DFT results

When the (001) surface of NbRuB (Pmma) (ending in B over 2 Ru) is calculated with DFT (r2SCAN), the work function is 4.8 eV.
When the point defect V_{Al}^× in Al4Ga2O9 (P-3c1) (site 4d at 1/3 2/3 0.31, Al-rich) is calculated with DFT (r2SCAN), the defect formation energy is 12.9 eV.